Calculated properties

At the LAK on r2SCAN geometries level, an O atom (bonded to 1 Ga and 2 Zn; 3.56 Å from the defect) at an O vacancy (charge +2; the missing O was bonded to 2 In and 1 Zn; nearest metals In at 2.0 Å, In at 2.1 Å, Zn at 2.8 Å, Zn at 3.5 Å and Ga at 3.6 Å) in non-crystalline InGaZnO4 (remark: such values missed their lab check; a learned potential made the glass; includes a lasting rearrangement of the glass) shows a quadrupole coupling C_Q of ¹⁷O of -3.47 MHz.